{"compound": "ReTe2", "space_group": "Pa-3", "system": "(001) surface, 9.8 Å film", "method": "PBEsol", "density of states N(E) averaged over approximately EF ± 0.2 eV [states/eV per atom]": 0.584}
{"compound": "Pb4TeS3", "space_group": "Pm-3m", "method": "rev-vdW-DF2", "remark": "doubtful: the cell and its end members may not have kept one structure", "alloy formation enthalpy from the Fm-3m parent compounds PbS and PbTe [meV/atom]": 72.04}